crystal, case, method, remark, result
Si(100)-(2×1):H with one H per dimer atom, "dicarbonyl(cyclopentadienyl)(ethyl)ruthenium adsorbed, 1.18 nm² periodic slab model", transition-state theory on HSE06-D3(BJ)//r2SCAN+rVV10, not checked against measurements, log10 k_des (k_des in s⁻¹) for desorption of the intact molecule at 150 °C 11.2; log10 k_des (k_des in s⁻¹) for desorption of the intact molecule at 250 °C 12.5
"Mo (110), bare", "tetrakis(dimethylamido)molybdenum adsorbed on a full inhibitor layer of aniline (bound by aniline → C6H6N* + ½ H2; 2.6 per nm²), 1.54 nm² periodic slab model", transition-state theory on rev-vdW-DF2//r2SCAN+rVV10, not checked against measurements; with estimated vibrations, log10 k_des (k_des in s⁻¹) for desorption of the intact molecule at 150 °C 12.0
"hydroxylated m-ZrO₂(1̄11), bridging OH coverage 4.5 nm⁻²", "tetrakis(dimethylamido)hafnium adsorbed on a full inhibitor layer of bis(dimethylamino)dimethylsilane (bound by SiMe2(NMe2)2 + H* → SiC4H12N* + C2H7N; 2.3 per nm²), 1.33 nm² periodic slab model", transition-state theory on HSE06-D3(BJ)//r2SCAN+rVV10, not checked against measurements; the reference layer relaxed to a lower form; with estimated vibrations, log10 k_des (k_des in s⁻¹) for desorption of the intact molecule at 150 °C 12.8
"Si0.5Ge0.5(100)-(2×1), with one H on each dimer atom", "PCl3 adsorbed, 1.22 nm² cell", transition-state theory on ωB97M-V//r2SCAN+rVV10, not checked against measurements; one random arrangement of the alloy, log10 k_des (k_des in s⁻¹) for desorption of the intact molecule at 150 °C 12.3; log10 k_des (k_des in s⁻¹) for desorption of the intact molecule at 250 °C 13.0